{"formula": "PdNi2Ga intermetallic", "sg": "P4/mmm, #123", "xc": "DFT (r2SCAN)", "remark": "without LO-TO splitting", "highest zone-center phonon frequency [cm-1]": 265}